Formula; Symmetry; Method; Result
Ta₃HfN₄; #47; r²SCAN; volume 10.9 A^3/atom
TaW2Mo2; I4/mmm; r²SCAN; volume 16.2 A^3/atom
Sn₂SrBr₅Cl; #8; r²SCAN; "crystallographic density Dx 4.094 g/cm³; mean nearest-neighbour distance 2.909 Å; unit-cell edge length a 18.09 Å; length of lattice vector b 4.477 Å; lattice parameter c 7.621 Å; angle β between the conventional lattice vectors a and c 92.14 degrees"
Ge2BiGaTe5; Cm; SG4; volume 28.2 A^3/atom